Within r2SCAN0, zinc-blende HgTe is found to have a calculated band gap of 0.38 eV. In the lab, it shows a band gap of 0.0 eV (300 K).
Within DFT (LDA), Rb2AuI (R-3m) is found to have a calculated band gap of 2.93 eV.